Simulation summary

1. Au (111) deposited on CoSi (110): r2SCAN+rVV10 work of separation 2.38 J/m², work of adhesion (at most twice the metal's surface energy) 2.38 J/m², contact angle 19 degrees, spacing 1.65 Å
2. Pb (111) deposited on TaN-ended ε-TaN-structured TaN (0001): r2SCAN+rVV10 work of separation 1.06 J/m², work of adhesion (at most twice the metal's surface energy) 0.93 J/m², contact angle 0 degrees, spacing 2.53 Å
3. P63/mmc WSe2(0001) on P2/c LuTaO4(010): r2SCAN+rVV10 work of separation 0.29 J/m², shortest distance across 3.04 Å, interface dipole -0.01 eV
4. Cu (001) deposited on TiO2-ended SrTiO$_{3}$ (001): r2SCAN+rVV10 (remark: this method failed a lab check: a work of adhesion's change between two substrates) work of separation 1.26 J/m², work of adhesion (at most twice the metal's surface energy) 1.26 J/m², contact angle 112 degrees